Simulation summary

Compound & Space group & Case & Method & Remark & Result \\
\hline
ionizing electron–AsH(SiH$_{3}$) collision producing AsH + SiH$_{3}$⁺ + 2e in the gas phase & - & - & PBE0-D3(BJ)//ωB97X-D3(BJ) & not checked against measurements & thermochemical threshold energy at 0 K 10.82 eV \\
InGaZnO$_{4}$ & P2/m & Ga-site Au, Ga and Zn ordered in rows, charge +1, spin 1/2, about Cs symmetry, nucleus: O with 2 Ga at 1.90 Å and 1 Zn at 2.02 Å, 2.64 Å from the atom with the most spin, mean of 2 alike & HSE06 hybrid DFT & - & isotropic ¹⁷O hyperfine coupling a -2.44 MHz; axial ¹⁷O hyperfine coupling b (A∥ = a + 2b) -3.70 MHz; quadrupole coupling eQVzz/h of ¹⁷O 4.93 MHz; field-gradient asymmetry η 0.54; net spin on the atom (in its Voronoi cell) 0.018 electrons; net p spin on the atom (in its PAW sphere) 0.017 electrons \\
C at the symmetric Σ11 (113)[1-10] tilt GB in face-centered cubic Ir & - & interstitially segregated, 1.17 solute atoms per square nanometre & PBEsol + Landauer transport & the same calculation in r2SCAN missed its lab check on pure metals' clean boundaries; may not be converged & specific resistance added to the clean boundary's 0.021 fΩ m²; specific resistance 0.303 fΩ m²; mean electron reflection probability 38.3 %; Landauer conductance per area 1.266 ×10¹⁵ S/m² \\
β-Ga2O3 & C2/m & Cr on Ga's site, on the Ga site with 6 O neighbours at a mean 2.00 Å, net spin 2 μB at charge +1 and 3 μB at charge 0 & HISS & this method missed its lab check & transition level above valence band (+1/0) 1.36 eV; transition level below conduction band (+1/0) 4.03 eV \\
Ru(0001), with a quarter layer of O in hcp hollows (2×2) & - & F atom (bonded to Ru of the surface; one of 2 alike) of reacted SF6 (split into F3S (with no bond to the surface) and 3 × F (on Ru)), coverage 0.99 per nm² & r2SCAN ΔSCF on r2SCAN+rVV10 geometries & not checked against measurements; other products may be lower & core-level F 1s binding-energy shift (relative to F bonded to S in gaseous SF6, after adding the adsorbate-free surface's work function) -6.67 eV; initial-state part of the F 1s shift (relative to F bonded to S in gaseous SF6, after adding the adsorbate-free surface's work function) -2.58 eV; final-state (screening) part of the F 1s shift (relative to F bonded to S in gaseous SF6, after adding the adsorbate-free surface's work function) -4.09 eV \\
zinc-blende InP & F-43m & P-site O, q = -1, without phonon-carrier scattering & r2SCAN + T-matrix and Boltzmann transport & this method missed its lab check on dopants that give free carriers; the defect's scattering is probably a little low & threshold defect concentration (lowering the lattice thermal conductivity at 300 K by 10%) 4e+18 cm⁻³; threshold defect concentration (lowering the lattice thermal conductivity at 300 K by 50%) 7e+19 cm⁻³ \\
aqueous equilibrium [AuCl2]⁻ + Cl⁻ ⇌ [AuCl3]²⁻ & - & - & LC-ωPBE-D3(BJ)/SMD//B3LYP-D4 with no outer waters & the same calculation in ωB97M-V/SMD missed its lab check; the method's mean absolute error on like measurements is 8.8 log units & log10 of the binding constant at 25 °C -10.7 \\
IrTe2 & C2/m & r2SCAN structure, axes b < c < a & r2SCAN + Boltzmann transport with a constant mean free path & this method missed its lab check; so anisotropic that a polycrystal's value can lie far from the mean & apparent carrier density from the size of the mean Hall coefficient at 295 K 1.82 ×10²² cm⁻³; Hall mobility at 295 K per nm of mean free path 0.598 cm²/(V s) \\
4H-SiC & - & C-site F adjacent to C-site N, 4H polytype, charge +1, spin 1/2, on the hexagonal site of C and the quasi-cubic site of C, about C1 symmetry, nucleus: C with 4 Si at 1.88 Å, 4.93 Å from the atom with the most spin & r2SCAN on HSE06 geometries & this charge is never the stable one & net spin on the atom (in its Voronoi cell) 0.035 electrons \\
amorphous SiO$_{2}$ bearing 4.1 OH groups per square nanometer & - & C atom (in a molecule with no bond to the surface; bonded to 2 H and 2 C) of intact adsorbed Si(nPr)Cl3, coverage 0.69 × 10¹⁴ cm⁻² & HSE06 ΔSCF on r2SCAN+rVV10 geometries & its lab check passed, but had no case like this; one small patch, and a learned potential made the glass; the surface is metastable, as it has a lower form & core-level C 1s binding energy (from the vacuum level of the adsorbate-free surface, calibrated to one measured line) 290.20 eV \\
thermal ALD of molybdenum on Mo(110) with MoCl$_{5}$ as the precursor, followed by CH$_{3}$CH$_{2}$I and then H$_{2}$ & - & doses: 10 Pa for 2 s then 100 Pa for 10 s then 100 Pa for 10 s, with 5 s purges & a mean-field microkinetic model on RPBE//rev-vdW-DF2 (worse than guessing on published processes) & this model missed its lab check; no growth of Mo; that may be false, as this functional puts deposition too far uphill & net Mo growth per cycle (300 °C) 0.013 atoms/nm² \\
Ge-H bond cleavage in Ge(SiH$_{3}$)F$_{2}$-H (SiGe cluster model) by aqueous OH⁻ & - & 1 M etchant, 3 more waters treated explicitly, associative channel & LC-ωPBE-D3(BJ)/SMD//B3LYP-D4 & this method missed its lab check; no saddle was found, so a constrained structure stands in for it & Gibbs energy of the first transition state relative to the separated reactants (Ge-O forms and H transfer, 25 °C) 35.7 kJ/mol; Gibbs energy of the second transition state relative to the separated reactants (Ge-H breaks, 25 °C) 88.3 kJ/mol \\
an isolated pair of neutral Co and Ag atoms & - & lowest electronic state found, spin-unrestricted & scalar-relativistic Hartree-Fock & unlike r2SCAN's & net number of unpaired spins (0.5 Å apart) 2; net number of unpaired spins (0.6 Å apart) 2; net number of unpaired spins (0.7 Å apart) 2; net number of unpaired spins (0.8 Å apart) 2; net number of unpaired spins (0.9 Å apart) 2; net number of unpaired spins (1 Å apart) 4 \\
amorphous HfO$_{2}$ bearing 6.7 OH groups per square nanometer & - & Sn atom (in C8H25N4Sn; bonded to 4 N, and to 2 O of the surface) of reacted Sn(NMe2)4 (turned into C8H25N4Sn (with H from the slab, on Hf and O)), coverage 0.84 × 10¹⁴ cm⁻² & r2SCAN ΔSCF on r2SCAN+rVV10 geometries & not checked against measurements; one small patch, and a learned potential made the glass; other products may be lower & core-level Sn 3d5/2 binding-energy shift (relative to Sn bonded to 4 N in gaseous Sn(NMe2)4) -0.34 eV; initial-state part of the Sn 3d5/2 shift (relative to Sn bonded to 4 N in gaseous Sn(NMe2)4) 0.55 eV; final-state (screening) part of the Sn 3d5/2 shift (relative to Sn bonded to 4 N in gaseous Sn(NMe2)4) -0.89 eV \\
β-Si$_{3}$N$_{4}$ & - & Si-site Ag, M$_{tot}$ = 4 μ_B at q = +1, M$_{tot}$ = 3 μ_B at q = 0 & DD-r2SCAN & the spin is unsure; such values missed their lab check & emission width at 0 K (electron capture at charge +1) 0.50 eV \\
monoclinic HfO2(010) between W(110) electrodes with 5.6 more O per nm² & - & O atom (bonded to 1 Al at 2.00 Å, 2 W at 2.12 to 2.33 Å and 1 Hf at 2.28 Å; bonded to the added Al; 1.8 Å into the monoclinic HfO2(010) from the electrode's outer plane) at Al on Hf's site (3.0 Å into the monoclinic HfO2(010) from the electrode's outer plane) in a stack & PBEsol ΔSCF on r2SCAN geometries & atoms' shifts narrowly missed their lab check; one small model of the interface & core-level O 1s binding-energy shift (relative to the same atom without the defect) -0.43 eV; initial-state part of the O 1s shift (relative to the same atom without the defect) -0.35 eV; final-state (screening) part of the O 1s shift (relative to the same atom without the defect) -0.08 eV \\